Computed values

Compound & Space group & System & Theory & Remark & Result \\
\hline
monoclinic Fe2S3N & Cc, No. 9 & - & r²SCAN & - & calculated energy band gap 0.00 eV \\
Y3Ni2Hg3 & P-62m & - & PBEsol+DMFT & - & maximum dynamically screened moment of a d shell in the paramagnetic state 0.039 Bohr magnetons; max. d-shell μ_inst 0.978 Bohr magnetons; quasiparticle mass enhancement 1.055 \\
monoclinic V2SnO6 & C2/c, No. 15 & at the lattice parameters of Ta2SnO6 & r²SCAN & - & average nearest-neighbor distance ⟨d_NN⟩ 1.774 Å; average distance from the V site to its 6 nearest neighbors 1.986 Å \\
tetragonal Ti4Mn3Fe & I4/mmm, No. 139 & - & r²SCAN & - & near-Fermi-level density of states (DOS, window half-width ≈ 0.4 eV) 1.082 states/eV per atom \\
monoclinic BiCrCl6 & C2, No. 5 & - & HSE & - & electron band mass 1.97 m0 \\
PbCu2SiTe4 & I222 & - & TASK & - & hole effective mass m_h* harmonically averaged over directions 0.649 m0 \\
tetragonal ordered Cd0.75Hg0.25S0.75Se0.25 & P4/mmm, No. 123 & - & LAK & - & near-Fermi-level density of states (DOS, window half-width ≈ 0.2 eV) 0.104 states/eV per atom \\
CdClI & P21/m & +3.6% uniaxial strain along [001] & DFT-LDA & doubtful: it relaxed to a cell whose proportions differ from the given one's by over 8% & strain energy 4.870 meV/atom; uniaxial stress σ (positive in tension) 1.613 GPa \\
triclinic CrPtF6 & P-1, No. 2 & at the lattice parameters of CuPtF6 & HISS & - & calculated energy band gap 3.67 eV \\
ScInO3 & Pmn21 & - & MACE-MPA-0+D3(BJ) (machine-learned potential) & - & Hill-averaged shear modulus G_H 52.83 GPa; Young's modulus E in the Hill approximation 142.7 GPa; Poisson's ratio (Voigt–Reuss–Hill average) 0.350; polycrystalline longitudinal elastic wave velocity v_l 6.114 km s⁻¹; speed of sound (shear waves, polycrystal) 2.937 km s⁻¹; elastic Debye temperature θ_D 438.6 K \\
trigonal Zr3PtS8 & P-3m1, No. 164 & - & vdW-DF2 & - & average volume per atom 23.9 Å3/atom \\
tetragonal Sr2MgPd4Sb3 & P-4m2, No. 115 & - & SCAN & doubtful: it includes the strain energy of another functional's geometry & formation enthalpy -0.92 eV atom⁻¹ \\